crystal & space group & system & method & remark & result \\
\hline
amorphous InGaZnO4 generated with a cooling rate of 270 K/ps & - & O atom (neighbours Ga at 1.86 Å (which has 5 O), In at 2.16 Å (6 O), In at 2.22 Å (5 O); 2.62 Å from the defect) at interstitial H (charge -1; as H on metal; nearest metals Zn at 1.6 Å, In at 2.1 Å, Ga at 2.3 Å, Ga at 2.9 Å and Ga at 3.0 Å) & HSE06 on r²SCAN geometries & such values missed their lab check; a learned potential made the glass; usually not the lowest form at this charge & ¹⁷O quadrupolar coupling constant C_Q 5.13 MHz; asymmetry η_Q of the quadrupole coupling tensor 0.63 \\
an isolated pair of neutral C and Sb atoms & - & lowest electronic state found, relative to the separate atoms & scalar-relativistic Hartree-Fock & not checked against measurements & interatomic potential at 1.1 Å 38.32 eV; interatomic potential at 1.2 Å 24.01 eV; interatomic potential at 1.3 Å 14.30 eV; interatomic potential at 1.4 Å 7.899 eV; interatomic potential at 1.5 Å 3.811 eV; interatomic potential at 1.6 Å 1.285 eV \\
RuSi & Pm-3m & unsupported (110) film with a thickness of 0.82 nm, made, thickness of 4 atomic planes & r²SCAN & - & density of states at the Fermi level 0.353 states/(eV atom) \\
amorphous In-Ga-Zn oxide (In:Ga:Zn = 2:1:3) & - & O atom (bonded to 2 In and 2 Zn; 3.11 Å from the defect) at interstitial H (charge -1; as a hydroxyl; nearest metals In at 2.5 Å, Zn at 2.7 Å, In at 2.8 Å, In at 2.8 Å and In at 3.1 Å) & r²SCAN & such values missed their lab check; a learned potential made the glass; it may ionize in a larger cell; metals trap two of the electrons, and in HSE06 such forms are almost never as stable as charge +1; includes a lasting rearrangement of the glass & ¹⁷O quadrupolar coupling constant C_Q -3.40 MHz; asymmetry η_Q of the quadrupole coupling tensor 0.60 \\
the reaction SiClF2* → SiF2* + Cl* on Co/Si-terminated CoSi2(110) & - & - & rev-vdW-DF2 & the saddle has no imaginary mode on a rigid slab & stretched Si-Cl bond length in the TS geometry (bond breaking) 2.67 Å; net atomic Bader charges summed over the adsorbate in the transition state -0.31 e; ZPE correction to the forward barrier -0.02 eV \\
slab model of the tetragonal ZrO2 (001) surface (P42/nmc, free-standing, 4 cation layers) & - & indexing cell: 3.6 × 3.6 × 5.2 Å, surface substitution: O → 2 F, count on each face: 2 per 26 Å² cell & PBEsol on r²SCAN+rVV10 geometries & not checked against measurements; the film left that phase as it relaxed, and what it became depends on the search & surface excess energy per unit area, averaged over the top and bottom surfaces and referenced to the crystal and free HF and H2O at 0 K -1.227 J m-2; formation energy relative to bulk monoclinic P21/c and gas-phase HF and H2O at 0 K -416.2 meV per cation; substitution energy per O replaced with 2 F, relative to the clean slab, with HF as reactant and H2O as by-product (negative if exothermic) -2.069 eV; vacuum-level difference ΔE_vac between the two sides (absolute value) 0.00 eV \\
Al(N(CH3)2)2(iPr-amd) adsorbed on Al-terminated θ-CuAl2(001) & - & iPr-amd: N,N'-diisopropylacetamidinate & detailed balance with unit sticking on rev-vdW-DF2 & this method missed its lab check on binding energies & log10 of the thermal desorption rate constant k_des in s⁻¹ at 200 °C -0.1; log10 of the thermal desorption rate constant k_des in s⁻¹ at 300 °C 3.8; log10 of the thermal desorption rate constant k_des in s⁻¹ at 400 °C 6.5 \\
CaCo2Si2 & I4/mmm & - & GGA-PBEsol & not checked against measurements & ħ²ω_p² (Drude, E ∥ a) 13.5 eV²; c-axis Drude plasma energy squared 23.2 eV² \\